NaInW₂O₈ (space group P2/c) / r²SCAN / rms displacement of Na along the a axis at 298 K: 0.099 Å / rms displacement of Na along the b axis at 298 K: 0.116 Å / r.m.s. amplitude of thermal vibration of Na along the c-axis at T = 298 K: 0.111 Å / rms displacement of In along the a axis at 298 K: 0.073 Å / rms displacement of In along the b axis at 298 K: 0.078 Å / r.m.s. amplitude of thermal vibration of In along the c-axis at T = 298 K: 0.071 Å
UOs2Si2 (space group I4/mmm) / r²SCAN / r.m.s. amplitude of thermal vibration of U along the c-axis at T = 298 K: 0.069 Å / rms thermal displacement of U atoms normal to the c axis at 298 K: 0.064 Å / r.m.s. amplitude of thermal vibration of Os along the c-axis at T = 298 K: 0.066 Å / rms thermal displacement of Os atoms normal to the c axis at 298 K: 0.050 Å / r.m.s. amplitude of thermal vibration of Si along the c-axis at T = 298 K: 0.063 Å / rms thermal displacement of Si atoms normal to the c axis at 298 K: 0.062 Å
6H hexagonal perovskite Ba₃Cr₂MoO₉ / r2SCAN+U / r.m.s. amplitude of thermal vibration of Ba along the c-axis at T = 298 K: 0.080 Å / rms thermal displacement of Ba atoms normal to the c axis at 298 K: 0.073 Å / r.m.s. amplitude of thermal vibration of Cr along the c-axis at T = 298 K: 0.056 Å / rms thermal displacement of Cr atoms normal to the c axis at 298 K: 0.058 Å / r.m.s. amplitude of thermal vibration of Mo along the c-axis at T = 298 K: 0.051 Å / rms thermal displacement of Mo atoms normal to the c axis at 298 K: 0.053 Å
AgVP₂Se₆ (space group P1) / r2SCAN+rVV10 / rms displacement of Ag along the a axis at 298 K: 0.188 Å / rms displacement of Ag along the b axis at 298 K: 0.181 Å / r.m.s. amplitude of thermal vibration of Ag along the c-axis at T = 298 K: 0.238 Å / rms displacement of V along the a axis at 298 K: 0.094 Å / rms displacement of V along the b axis at 298 K: 0.093 Å / r.m.s. amplitude of thermal vibration of V along the c-axis at T = 298 K: 0.117 Å
NiBi₂ (space group C2/m) / r2SCAN+rVV10 / rms displacement of Ni along the a axis at 298 K: 0.117 Å / rms displacement of Ni along the b axis at 298 K: 0.091 Å / r.m.s. amplitude of thermal vibration of Ni along the c-axis at T = 298 K: 0.112 Å / rms displacement of Bi along the a axis at 298 K: 0.105 Å / rms displacement of Bi along the b axis at 298 K: 0.104 Å / r.m.s. amplitude of thermal vibration of Bi along the c-axis at T = 298 K: 0.108 Å
ZnMnAl₄Se₈ (space group C2) / r²SCAN / rms displacement of Al along the a axis at 298 K: 0.105 Å / rms displacement of Al along the b axis at 298 K: 0.100 Å / r.m.s. amplitude of thermal vibration of Al along the c-axis at T = 298 K: 0.103 Å / rms displacement of Se along the a axis at 298 K: 0.105 Å / rms displacement of Se along the b axis at 298 K: 0.105 Å / r.m.s. amplitude of thermal vibration of Se along the c-axis at T = 298 K: 0.103 Å
SrLaAgSe₃ (space group Pnma) / r2SCAN+rVV10 / rms displacement of La along the a axis at 298 K: 0.090 Å / rms displacement of La along the b axis at 298 K: 0.082 Å / r.m.s. amplitude of thermal vibration of La along the c-axis at T = 298 K: 0.107 Å / rms displacement of Se along the a axis at 298 K: 0.106 Å / rms displacement of Se along the b axis at 298 K: 0.098 Å / r.m.s. amplitude of thermal vibration of Se along the c-axis at T = 298 K: 0.101 Å
Y₃Mg₇Ru (space group P6₃/mmc) / r²SCAN / r.m.s. amplitude of thermal vibration of Y along the c-axis at T = 298 K: 0.094 Å / rms thermal displacement of Y atoms normal to the c axis at 298 K: 0.099 Å / r.m.s. amplitude of thermal vibration of Mg along the c-axis at T = 298 K: 0.124 Å / rms thermal displacement of Mg atoms normal to the c axis at 298 K: 0.121 Å / r.m.s. amplitude of thermal vibration of Ru along the c-axis at T = 298 K: 0.086 Å / rms thermal displacement of Ru atoms normal to the c axis at 298 K: 0.096 Å
O3-NaVS₂ / r²SCAN / r.m.s. amplitude of thermal vibration of Na along the c-axis at T = 298 K: 0.114 Å / rms thermal displacement of Na atoms normal to the c axis at 298 K: 0.121 Å / r.m.s. amplitude of thermal vibration of V along the c-axis at T = 298 K: 0.091 Å / rms thermal displacement of V atoms normal to the c axis at 298 K: 0.090 Å / r.m.s. amplitude of thermal vibration of S along the c-axis at T = 298 K: 0.088 Å / rms thermal displacement of S atoms normal to the c axis at 298 K: 0.086 Å
K2NiF4-type Ca₂SiO₄ / r²SCAN / r.m.s. amplitude of thermal vibration of Ca along the c-axis at T = 298 K: 0.061 Å / rms thermal displacement of Ca atoms normal to the c axis at 298 K: 0.071 Å / r.m.s. amplitude of thermal vibration of Si along the c-axis at T = 298 K: 0.055 Å / rms thermal displacement of Si atoms normal to the c axis at 298 K: 0.052 Å / r.m.s. amplitude of thermal vibration of O along the c-axis at T = 298 K: 0.069 Å / rms thermal displacement of O atoms normal to the c axis at 298 K: 0.071 Å
Ba₂SrGa₂As₄ (space group C2/m) / r2SCAN+rVV10 / rms displacement of Ga along the a axis at 298 K: 0.100 Å / rms displacement of Ga along the b axis at 298 K: 0.101 Å / r.m.s. amplitude of thermal vibration of Ga along the c-axis at T = 298 K: 0.110 Å / rms displacement of As along the a axis at 298 K: 0.100 Å / rms displacement of As along the b axis at 298 K: 0.098 Å / r.m.s. amplitude of thermal vibration of As along the c-axis at T = 298 K: 0.105 Å
La₃CuGeS₇ (space group P6₃) / r²SCAN / r.m.s. amplitude of thermal vibration of La along the c-axis at T = 298 K: 0.091 Å / rms thermal displacement of La atoms normal to the c axis at 298 K: 0.084 Å / r.m.s. amplitude of thermal vibration of Cu along the c-axis at T = 298 K: 0.140 Å / rms thermal displacement of Cu atoms normal to the c axis at 298 K: 0.093 Å / r.m.s. amplitude of thermal vibration of Ge along the c-axis at T = 298 K: 0.077 Å / rms thermal displacement of Ge atoms normal to the c axis at 298 K: 0.089 Å
Sr₂CaP₂ (space group Cmc2₁) / r2SCAN+rVV10 / rms displacement of Sr along the a axis at 298 K: 0.110 Å / rms displacement of Sr along the b axis at 298 K: 0.117 Å / r.m.s. amplitude of thermal vibration of Sr along the c-axis at T = 298 K: 0.117 Å / rms displacement of Ca along the a axis at 298 K: 0.093 Å / rms displacement of Ca along the b axis at 298 K: 0.101 Å / r.m.s. amplitude of thermal vibration of Ca along the c-axis at T = 298 K: 0.110 Å
YBiTe3 (space group P21/m) / r2SCAN+rVV10 / rms displacement of Te along the a axis at 298 K: 0.116 Å / rms displacement of Te along the b axis at 298 K: 0.111 Å / r.m.s. amplitude of thermal vibration of Te along the c-axis at T = 298 K: 0.125 Å
CsKYb₂P₂ (space group P4mm) / r2SCAN+rVV10 / r.m.s. amplitude of thermal vibration of P along the c-axis at T = 298 K: 0.132 Å / rms thermal displacement of P atoms normal to the c axis at 298 K: 0.120 Å
double perovskite Sr₂YNbO₆ / r²SCAN / rms displacement of Nb along the a axis at 298 K: 0.058 Å / rms displacement of Nb along the b axis at 298 K: 0.058 Å / r.m.s. amplitude of thermal vibration of Nb along the c-axis at T = 298 K: 0.058 Å / rms displacement of O along the a axis at 298 K: 0.090 Å / rms displacement of O along the b axis at 298 K: 0.093 Å / r.m.s. amplitude of thermal vibration of O along the c-axis at T = 298 K: 0.092 Å
SrInAs (space group Pnma) / r2SCAN+rVV10 / rms displacement of As along the a axis at 298 K: 0.098 Å / rms displacement of As along the b axis at 298 K: 0.130 Å / r.m.s. amplitude of thermal vibration of As along the c-axis at T = 298 K: 0.099 Å
CaMn₂As₂ (space group P3̄m1) / r²SCAN / r.m.s. amplitude of thermal vibration of Ca along the c-axis at T = 298 K: 0.094 Å / rms thermal displacement of Ca atoms normal to the c axis at 298 K: 0.097 Å / r.m.s. amplitude of thermal vibration of Mn along the c-axis at T = 298 K: 0.089 Å / rms thermal displacement of Mn atoms normal to the c axis at 298 K: 0.095 Å / r.m.s. amplitude of thermal vibration of As along the c-axis at T = 298 K: 0.084 Å / rms thermal displacement of As atoms normal to the c axis at 298 K: 0.086 Å
Bi₂WO₄(TeO₃)₂ (space group C2/c) / r2SCAN+rVV10 / rms displacement of Te along the a axis at 298 K: 0.078 Å / rms displacement of Te along the b axis at 298 K: 0.082 Å / r.m.s. amplitude of thermal vibration of Te along the c-axis at T = 298 K: 0.078 Å / rms displacement of O along the a axis at 298 K: 0.108 Å / rms displacement of O along the b axis at 298 K: 0.102 Å / r.m.s. amplitude of thermal vibration of O along the c-axis at T = 298 K: 0.104 Å
Sr₂Ag₂SbP (space group P6̄m2) / r2SCAN+rVV10 / r.m.s. amplitude of thermal vibration of Sr along the c-axis at T = 298 K: 0.095 Å / rms thermal displacement of Sr atoms normal to the c axis at 298 K: 0.108 Å / r.m.s. amplitude of thermal vibration of Ag along the c-axis at T = 298 K: 0.146 Å / rms thermal displacement of Ag atoms normal to the c axis at 298 K: 0.106 Å / r.m.s. amplitude of thermal vibration of Sb along the c-axis at T = 298 K: 0.136 Å / rms thermal displacement of Sb atoms normal to the c axis at 298 K: 0.088 Å
ZrTaVO₆ (space group P4₂nm) / r2SCAN+U / r.m.s. amplitude of thermal vibration of Zr along the c-axis at T = 298 K: 0.060 Å / rms thermal displacement of Zr atoms normal to the c axis at 298 K: 0.074 Å / r.m.s. amplitude of thermal vibration of Ta along the c-axis at T = 298 K: 0.056 Å / rms thermal displacement of Ta atoms normal to the c axis at 298 K: 0.065 Å / r.m.s. amplitude of thermal vibration of V along the c-axis at T = 298 K: 0.055 Å / rms thermal displacement of V atoms normal to the c axis at 298 K: 0.064 Å
NaSrP₃O₉ (space group P1̄) / r²SCAN / rms displacement of Na along the a axis at 298 K: 0.102 Å / rms displacement of Na along the b axis at 298 K: 0.159 Å / r.m.s. amplitude of thermal vibration of Na along the c-axis at T = 298 K: 0.115 Å / rms displacement of Sr along the a axis at 298 K: 0.084 Å / rms displacement of Sr along the b axis at 298 K: 0.085 Å / r.m.s. amplitude of thermal vibration of Sr along the c-axis at T = 298 K: 0.098 Å
CsK₂Ho(PO₄)₂ (space group P3̄m1) / r²SCAN / r.m.s. amplitude of thermal vibration of P along the c-axis at T = 298 K: 0.085 Å / rms thermal displacement of P atoms normal to the c axis at 298 K: 0.072 Å / r.m.s. amplitude of thermal vibration of O along the c-axis at T = 298 K: 0.140 Å / rms thermal displacement of O atoms normal to the c axis at 298 K: 0.127 Å
ordered Sn₀.₇₅Ge₀.₂₅O₂ (space group Immm) / r²SCAN / rms displacement of Sn along the a axis at 298 K: 0.047 Å / rms displacement of Sn along the b axis at 298 K: 0.058 Å / r.m.s. amplitude of thermal vibration of Sn along the c-axis at T = 298 K: 0.058 Å / rms displacement of Ge along the a axis at 298 K: 0.049 Å / rms displacement of Ge along the b axis at 298 K: 0.062 Å / r.m.s. amplitude of thermal vibration of Ge along the c-axis at T = 298 K: 0.057 Å
ZnH₂Cl₂ (space group P4₂/mmc) / r2SCAN+rVV10 (remark: At 298 K the displacement of H is too large for harmonic theory to hold) / r.m.s. amplitude of thermal vibration of Zn along the c-axis at T = 298 K: 0.232 Å / rms thermal displacement of Zn atoms normal to the c axis at 298 K: 0.145 Å / r.m.s. amplitude of thermal vibration of H along the c-axis at T = 298 K: 0.411 Å / rms thermal displacement of H atoms normal to the c axis at 298 K: 0.403 Å / r.m.s. amplitude of thermal vibration of Cl along the c-axis at T = 298 K: 0.223 Å / rms thermal displacement of Cl atoms normal to the c axis at 298 K: 0.161 Å
Ba₃Bi₂(PO₄)₄ (space group C2/c) / r²SCAN / rms displacement of Ba along the a axis at 298 K: 0.099 Å / rms displacement of Ba along the b axis at 298 K: 0.091 Å / r.m.s. amplitude of thermal vibration of Ba along the c-axis at T = 298 K: 0.100 Å / rms displacement of Bi along the a axis at 298 K: 0.088 Å / rms displacement of Bi along the b axis at 298 K: 0.098 Å / r.m.s. amplitude of thermal vibration of Bi along the c-axis at T = 298 K: 0.106 Å
Pb₃O₄ (space group Pbam) / r²SCAN / rms displacement of Pb along the a axis at 298 K: 0.139 Å / rms displacement of Pb along the b axis at 298 K: 0.088 Å / r.m.s. amplitude of thermal vibration of Pb along the c-axis at T = 298 K: 0.090 Å / rms displacement of O along the a axis at 298 K: 0.110 Å / rms displacement of O along the b axis at 298 K: 0.099 Å / r.m.s. amplitude of thermal vibration of O along the c-axis at T = 298 K: 0.096 Å
beta-Cu₃V₂O₈ / r²SCAN / rms displacement of O along the a axis at 298 K: 0.087 Å / rms displacement of O along the b axis at 298 K: 0.085 Å / r.m.s. amplitude of thermal vibration of O along the c-axis at T = 298 K: 0.103 Å
CuTi2O2(PO4)2 (space group P21/c) / r²SCAN / rms displacement of Cu along the a axis at 298 K: 0.078 Å / rms displacement of Cu along the b axis at 298 K: 0.092 Å / r.m.s. amplitude of thermal vibration of Cu along the c-axis at T = 298 K: 0.078 Å / rms displacement of Ti along the a axis at 298 K: 0.069 Å / rms displacement of Ti along the b axis at 298 K: 0.069 Å / r.m.s. amplitude of thermal vibration of Ti along the c-axis at T = 298 K: 0.070 Å
Ca₆Ni₅O₁₅ (space group P2₁) / r2SCAN+U / rms displacement of O along the a axis at 298 K: 0.086 Å / rms displacement of O along the b axis at 298 K: 0.086 Å / r.m.s. amplitude of thermal vibration of O along the c-axis at T = 298 K: 0.084 Å
Rb2Ba6Sb5HO (space group I4/mcm) / r2SCAN+rVV10 / r.m.s. amplitude of thermal vibration of O along the c-axis at T = 298 K: 0.111 Å / rms thermal displacement of O atoms normal to the c axis at 298 K: 0.127 Å / r.m.s. amplitude of thermal vibration of H along the c-axis at T = 298 K: 0.179 Å / rms thermal displacement of H atoms normal to the c axis at 298 K: 0.253 Å
Ca₄AsPO (space group I4mm) / r²SCAN / r.m.s. amplitude of thermal vibration of Ca along the c-axis at T = 298 K: 0.104 Å / rms thermal displacement of Ca atoms normal to the c axis at 298 K: 0.107 Å / r.m.s. amplitude of thermal vibration of As along the c-axis at T = 298 K: 0.077 Å / rms thermal displacement of As atoms normal to the c axis at 298 K: 0.095 Å / r.m.s. amplitude of thermal vibration of P along the c-axis at T = 298 K: 0.081 Å / rms thermal displacement of P atoms normal to the c axis at 298 K: 0.100 Å